Simulation summary

Compound; Case; Functional; Remark; Result
free-standing ZrO2 slab (parent phase: tetragonal P42/nmc, orientation: (112), cation layers: 8); indexed on a 3.6 × 3.6 × 5.2 Å cell, at +1.5% biaxial strain, bare; one-shot HSE06 on r2SCAN+rVV10 orbitals and geometries; "not checked against measurements; it may have no barrier to the lower form; only metastable; the k-mesh can miss a band edge"; "ionisation energy (mean of both faces) 7.04 eV; electron affinity (mean of both faces) 1.92 eV; calculated band gap (counting any surface states) 5.12 eV"
free-standing HfO2 slab (parent phase: antipolar orthorhombic Pbca, orientation: (010), cation layers: 6); indexed on a 10.0 × 5.2 × 5.0 Å cell, with 2 H2O taken up on each face per 50 Å² cell; one-shot HSE06 on r2SCAN+rVV10 orbitals and geometries; "this method missed its lab check; sensitive to the arrangement of H; the k-mesh can miss a band edge"; ionisation energy (from the bulk band edge, mean of both faces) 7.97 eV
freestanding (010)-oriented nonpolar Pbcn Hf0.5Zr0.5O2 thin film with a thickness of 5 cation layers; indexed on a 4.9 × 5.7 × 5.2 Å cell, Hf and Zr in alternate planes, bare; one-shot HSE06 on r2SCAN+rVV10 orbitals and geometries; "not checked against measurements; the k-mesh can miss a band edge"; "ionisation energy (face with the higher vacuum level) 8.02 eV; ionisation energy (face with the lower vacuum level) 7.80 eV; electron affinity (face with the higher vacuum level) 2.57 eV; electron affinity (face with the lower vacuum level) 2.34 eV; calculated band gap (counting any surface states) 5.45 eV"